Simulation summary

formula & case & method & remark & result \\
\hline
reduced-density amorphous InGaZnO4 (ρ = 5.24 g cm⁻³) & O atom (bonded to 2 Ga and 1 Zn; 2.66 Å from the defect) at interstitial H (charge +1; as a hydroxyl; nearest metals Zn at 2.5 Å, Zn at 2.5 Å, In at 2.8 Å, In at 2.8 Å and Ga at 2.9 Å) & r²SCAN & such values missed their lab check; a learned potential made the glass; includes a lasting rearrangement of the glass & ¹⁷O quadrupolar coupling constant C_Q -6.46 MHz; asymmetry parameter of the nuclear quadrupole interaction 0.67 \\
(101) surface of low cristobalite (SiO2) carrying 2.4 Me3SiO and 2.4 OH groups per nm² & band of the rock of CH3 bonded to Si (mixed with the bend of OH bonded to Si; antisymmetric Si-C stretch of CH3 bonded to Si; the highest in wavenumber of 3 such; 14 modes per cell), supercell cross-section 1.6 nm² & r2SCAN+rVV10 & not checked against measurements; one of several forms of this termination & absolute IR intensity A per cell (E-field perpendicular to the surface) 300 km/mol \\